Computed values

| crystal | system | theory | remark | adsorption energy (negative if bound) [eV] |
|---|---|---|---|---|
| GaMe adsorbed on α-cristobalite SiO2(101) with 4.9 single silanols per nm² | coverage 0.61 per nm², intact | ωB97M-V//r2SCAN+rVV10 | the same calculation in r2SCAN+rVV10 missed its lab check; at best metastable, as a reacted form is lower in r2SCAN+rVV10 | -0.64 |